First-principles data

formula  symmetry  case  theory  remark  average in-plane stress (σxx + σyy)/2 (tensile > 0) [GPa]
MgCoNi3O8  No. 166  ε_biax = +3% in the (11-20) plane, all other strains zero  hybrid DFT (HSE06)  -  6.818
Ba3IrO6  C2/m  +2.4% biaxial strain in the (010) plane  DFT (r2SCAN)  -  3.208
LaMnIn5  No. 123  (100) biaxial strain, ε = -0.5%  DFT (r2SCAN)  doubtful  -0.633
GaAlBi2  No. 25  (001) biaxial strain, ε = -3%  DFT (PBEsol)  -  -1.970
D019 Fe3Ga  P63/mmc  +3% biaxial strain in the (0001) plane, other dimensions held  DFT (PBEsol)  -  11.12
In2AlN2As  No. 156  (0001) biaxial strain, ε = +2%  DFT (r2SCAN)  -  3.582
Sb2InSn  No. 123  (001) biaxial strain, ε = -3%  hybrid DFT (HSE06)  -  -5.904
SnSi3O8  No. 5  (001) biaxial strain, ε = +3%  rigid-ion Morse (force field)  -  0.755
orthorhombic Ag3Sn  -  (100) biaxial strain, ε = +2%  DFT (PBEsol)  -  2.217
Mg3P2O8  No. 64  (001) biaxial strain, ε = +2%  DFT (r2SCAN)  -  4.237
GeSiC  No. 119  (001) biaxial strain, ε = +3%  DFT (r2SCAN)  -  7.519
Y3ZrRh4  No. 123  ε_biax = +2% in the (001) plane, all other strains zero  DFT (r2SCAN)  -  5.386
AgHgSI  No. 51  (001) biaxial strain, ε = +1.6%  SCAN  -  0.436
Ta2Co2Al  No. 127  (001) biaxial strain, ε = +3%  DFT (PBEsol)  -  7.280
MgSc2Fe  No. 123  (001) biaxial strain, ε = +2%  hybrid DFT (HSE06)  -  3.028
CdZn7O8  P3m1  +2% biaxial strain in the (11-20) plane, other dimensions held  DFT (PBEsol)  -  5.710